Calculated properties

Fm-3m SrS(100) on F-43m InP(100) / r2SCAN+rVV10 with HSE06 band edges / valence band discontinuity ΔE_v (positive if higher in the film): -1.23 eV / conduction band discontinuity ΔE_c (positive if higher in the film): 0.803 eV